First-principles data

Compound; Symmetry; System; Method; Distance from the Sn atom to its nearest neighbour, Se (charge 0) [Å]; Displacement of the Sn atom from the lattice site (charge 0) [Å]
ordered Mg₀.₅Zn₀.₅Se; P4̄m2; Sn_Mg, ordered alloy; r2SCAN+rVV10; 2.84; 0.02